Computed values

formula	symmetry	case	theory	ionization potential (IP) [eV]
GaO	Immm	(010) surface, 7.9 Å film	r2SCAN	5.6